Calculated properties

Compound & Symmetry & Case & Theory & Electron effective mass m* [m0] \\
\hline
γ-magnesium hydride & - & +1.6% uniaxial strain along [010] & r²SCAN & 0.53 \\
trigonal ordered Si₀.₅Sn₀.₅ & P3m1 & - & r²SCAN & 0.14 \\